First-principles data

When a Zn atom (neighbours O at 1.88, 1.98 and 2.01 Å; H at 1.68 Å; nearest metal Zn at 2.88 Å; 1.68 Å from the defect) at an O vacancy holding two H (charge 0; as two H on metals; the missing O was bonded to 4 In; nearest metals In at 2.3 Å, In at 2.6 Å, In at 2.6 Å, In at 2.8 Å and Zn at 3.0 Å) in amorphous indium-zinc oxide (1:2 In:Zn) is calculated with r2SCAN ΔSCF (remark: not checked against measurements; a learned potential made the glass), the core-electron binding energy shift ΔCEBE of Zn 2p from the Zn mean in the defect-free film is 0.03 eV.
We ran LAK + defect scattering theory on Cl substituting for Mo in an off-center position in cubic Mo3Al [#223] (remark: not checked against measurements) and found that its Δρ0/c in the dilute limit is 38.8 μΩ cm per at.%.
When an adatom of Bi on free-standing monolayer GaS is calculated with dielectric-dependent range-separated hybrid r2SCAN (remark: such values missed their lab check), the charge-state transition level (1+/0) referenced to the VBM is 1.78 eV, the charge-state transition level (1+/0) under the CBM is 2.51 eV, the CTL (+1/0) w.r.t. vacuum is -5.55 eV, the charge-state transition level (0/1−) referenced to the VBM is 3.81 eV, the charge-state transition level (0/1−) under the CBM is 0.48 eV and the CTL (0/-1) w.r.t. vacuum is -3.53 eV.
When the reaction Si-O + H2 → Si-H + H-O of one molecule with one Si-O bond in glassy SiO2 (one bond selected for low ETS, r = 1.62 Å, CN(attacked Si) = 4 O, CN(leaving O) = 2 Si, θ(Si–O–Si) = 132°) is calculated with transition-state theory on r2SCAN+rVV10 (remark: not checked against measurements; a learned potential made the glass; no tunnelling or back reaction), the common logarithm of the preexponential factor A in s⁻¹ (T = 900 °C, zero-point contribution included) is 10.8.
When a lanthanum dopant on a hafnium site in triclinic ordered Hf0.5Zr0.5O2 [#2] (atomically ordered alloy) is calculated with HSE06 hybrid DFT, the closest lanthanum–oxygen distance, charge state +1 is 2.23 Å, the La displacement from the ideal lattice site, charge state +1 is 0.22 Å, the closest lanthanum–oxygen distance, charge state -1 is 2.24 Å and the La displacement from the ideal lattice site, charge state -1 is 0.12 Å.
We ran ωB97X-D3(BJ) on gaseous NHBr⁺ (triplet, cation of: bromohydridonitrogen) (remark: a ground state's spin is unsure) and found that its harmonic vibrational wavenumber (mode 1 of 3, in increasing order) is 770 1/cm, its harmonic vibrational wavenumber (mode 2 of 3, in increasing order) is 911 1/cm and its harmonic vibrational wavenumber (mode 3 of 3, in increasing order) is 3418 1/cm.
We ran rev-vdW-DF2 on the fragmentation of surface-bound Al(N(CH3)2)F2 into AlF2 and N(CH3)2 adsorbates on the aluminum-terminated (100) facet of RuAl (remark: this method puts whole depositions too far uphill) and found that its ΔE of reaction with adsorbates at infinite separation is 1.03 eV.
When an O atom (bonded to 2 In, 1 Ga and 1 Zn at 1.89 to 2.36 Å) in non-crystalline InGaZnO4 (no defects, quench #1) is calculated with r2SCAN meta-GGA (remark: such values missed their lab check; a learned potential made the glass), the nuclear quadrupole coupling constant C_Q of ¹⁷O is 1.53 MHz and the electric-field-gradient (EFG) asymmetry η is 0.62.
We ran HSE06 hybrid DFT on the F_O defect in a-In-Zn-O (In/Zn = 2/1) (average of 3 substituted O sites with 3 In and 1 Zn neighbors) (remark: a learned potential made the glass; not checked against measurements) and found that its ΔE for filling V_O with ½F2 (q = +2 → +1, EF = E_CBM, negative if favorable) is -3.57 eV.
We ran optB88-vdW//rev-vdW-DF2 on the surface dissociation step SiClI2* + * → SiI2* + Cl* on Co/Si-terminated CoSi2(110) (remark: the same calculation in rev-vdW-DF2 missed its lab check) and found that its activation energy from the adsorbed reactant is 0.38 eV.
When a coherent epitaxial Au film on Pt(111) (1 ML film) is calculated with r2SCAN+rVV10 (remark: the slab's magnetism may be an artefact), the surface work function is 5.44 eV, the nearest-neighbor distance from the first layer to substrate Pt is 2.90 Å, the average Bader charge of the first-layer atoms is 0.00 e, the size of the outermost atomic layer's Hirshfeld spin moment, per atom is 0.00 μ_B and the surface-layer d-band centre with respect to the Fermi level is -3.68 eV.
When the nearest metal to an H on metal at an O vacancy holding two H (charge 0) in amorphous phase of In-Ga-Zn-O with 1:3:6 cation stoichiometry is calculated with LAK ΔSCF on r2SCAN geometries (remark: not checked against measurements; a learned potential made the glass; some sites include a lasting rearrangement of the glass), the average Ga 2p binding energy shift for 4 sites occupied by Ga, with respect to the Ga average in the defect-free film is 0.10 eV, the ΔEB(Ga 2p) relative to the Ga average in the defect-free film (minimum of 4 Ga sites) is -0.25 eV, the Ga 2p core-level binding energy shift relative to the Ga average in the defect-free film (maximum over 4 sites where the atom is Ga) is 0.55 eV and the 1σ spread of the Ga 2p core-level binding-energy shift over 4 sites where that atom is Ga is 0.33 eV.